Computed values

r2SCAN + spin-orbit coupling predicts that conduction electrons in trigonal Ag₂InGaO₄ (space group P3̄m1) (remark: The undoped crystal's own electrons and holes change the coefficient by 10 μV/K or more up to 10¹⁸ per cm³ at 900 K, and the second set's often at heavier doping and lower temperature too. Those values hang on the gap, and on giving electrons and holes the same relaxation time. r2SCAN usually makes a gap too narrow. HSE06 gives these bands a gap of 1.74 eV) has a thermopower at 900 K for a doping level of 1e+18 cm⁻³ of -342 μV K⁻¹, a thermopower at 900 K for a doping level of 1e+19 cm⁻³ of -299 μV K⁻¹ and a thermopower at 900 K for a doping level of 1e+20 cm⁻³ of -130 μV K⁻¹.
r2SCAN+rVV10 gives rhombohedral InP₂S₆ (space group R3) (temp. 600 K) (remark: metallic, and in good metals electrons carry most of the heat; the lattice part leaves out scattering by electrons, so may be too high) a κ_L along a in a single 100 nm grain of 1.3 W m⁻¹ K⁻¹, a phonon thermal conductivity in the b direction inside one 100 nm grain of 1.3 W m⁻¹ K⁻¹ and a c-axis κ_ph within one 100 nm crystallite of 0.40 W m⁻¹ K⁻¹.
r2SCAN meta-GGA gives monoclinic AlTaO₄ (space group C2/m) (temp. 600 K) a lattice thermal conductivity along the a axis of 6.7 W m⁻¹ K⁻¹, a κ_lat (b axis) of 10 W m⁻¹ K⁻¹ and a c-axis lattice thermal conductivity of 7.0 W m⁻¹ K⁻¹.
r2SCAN meta-GGA predicts that orthorhombic LaV₃O₉ (space group C222₁) (remark: signs depend on the cell's orientation) has a d14 coefficient of -9.7 pC/N, a d25 coefficient of -3.6 pC/N and a d36 coefficient of 3.6 pC/N.
r2SCAN+rVV10 gives monoclinic Sr₂Mg₂Sb₃ (space group C2/m) (temp. 600 K) an ω at 50% κ_ph accumulation (100 nm grains) of 47 1/cm and an ω at 90% κ_ph accumulation (100 nm grains) of 94 1/cm.
HSE06 hybrid DFT gives rhombohedral TlPrTe₂ (space group R3̄m) an undoped Seebeck coefficient α at 600 K (scattering rate ∝ DOS) of 775 μV K⁻¹ and an undoped Seebeck coefficient α at 900 K (scattering rate ∝ DOS) of 514 μV K⁻¹.
r2SCAN+U predicts that orthorhombic MgNiSiO₄ (space group Pnma) has a vibrational Helmholtz energy A_vib at 50 K of 84 meV/atom, a vibrational Helmholtz energy A_vib at 100 K of 83 meV/atom, a vibrational Helmholtz energy A_vib at 200 K of 78 meV/atom, a vibrational Helmholtz energy A_vib at 298 K of 66 meV/atom, a vibrational Helmholtz energy A_vib at 600 K of -3 meV/atom and a vibrational Helmholtz energy A_vib at 1000 K of -147 meV/atom.
r2SCAN + spin-orbit coupling gives electrons in K2Ca(CO3)2 (space group R-3m) a thermopower at 600 K for a doping level of 1e+18 cm⁻³ of -579 μV K⁻¹, a thermopower at 600 K for a doping level of 1e+19 cm⁻³ of -382 μV K⁻¹, a thermopower at 600 K for a doping level of 1e+20 cm⁻³ of -201 μV K⁻¹ and a thermopower at 600 K for a doping level of 1e+21 cm⁻³ of -88 μV K⁻¹.